## ordered PtSe1.5Te0.5 in P3m1
optPBE-vdW results
electronic density of states near the Fermi level (within about 0.2 eV): 0.305 states/eV per atom

## HfZr3Ge2N2 in P3m1, using the HfZr3Sn2N2 cell parameters
HISS results
electronic density of states near the Fermi level (within about 0.2 eV): 0.336 states/eV per atom

## Ga3AlSbN3 in Pm
GGA-PBEsol results
electronic density of states near the Fermi level (within about 0.2 eV): 0.190 states/eV per atom

## SbSO in I4/mmm, +1% uniaxial strain along [110]
GGA-PBEsol results
electronic density of states near the Fermi level (within about 0.2 eV): 0.108 states/eV per atom
energy relative to the unstrained structure: 1.077 meV/atom
σ (uniaxial, tension positive): 1.906 GPa

## AlW2Mo5 in I4/mmm
LDA results
electronic density of states near the Fermi level (within about 0.2 eV): 0.689 states/eV per atom

## CrNi5 in Cmmm, using the WNi5 cell parameters
optB86b-vdW results
electronic density of states near the Fermi level (within about 0.2 eV): 1.692 states/eV per atom
spin polarisation of the electronic states near the Fermi level: 41.65 %
maximum local spin moment: 1.936 μB

## V5Ni in P2/m
r²SCAN results
electronic density of states near the Fermi level (within about 0.2 eV): 1.185 states/eV per atom

## RhPtSi in F-43m
revTPSS results
electronic density of states near the Fermi level (within about 0.2 eV): 0.318 states/eV per atom
Fermi velocity averaged over the Fermi surface: 9.158 10⁵ m/s

## Lu2AsO2 in I4/mmm
r²SCAN results
electronic density of states near the Fermi level (within about 0.2 eV): 0.142 states/eV per atom

## alpha-tin in Fd-3m
WC results
electronic density of states near the Fermi level (within about 0.2 eV): 0.081 states/eV per atom

## Sn3S4Te2 in P3m1
vdW-DF3-opt2 results
electronic density of states near the Fermi level (within about 0.2 eV): 0.335 states/eV per atom

## V2Ga3 in C2/m, using the V2Al3 cell parameters
TASK results
electronic density of states near the Fermi level (within about 0.2 eV): 0.331 states/eV per atom